Computed values

| Formula | Space group | System | Functional | Remark | Result |
|---|---|---|---|---|---|
| GeBiSbTe4 | R3m, no. 160 | ultrathin sheet, layer number N = 1 | r2SCAN meta-GGA | doubtful: it includes the strain energy of another functional's geometry | formation energy from the elements -0.13 eV atom⁻¹ |
| Hf3TiSe8 | C2/m | sheet, 2 layers | PBE+D3(BJ) | - | average nearest-neighbour interatomic distance 2.623 Å; separation of the outermost nuclei along the surface normal 9.299 Å; mean layer spacing 6.055 Å |